DFT results

Within AM05, ordered WAl0.5In0.5Se4 in Cm is found to have a volume of 22.1 Å³/atom.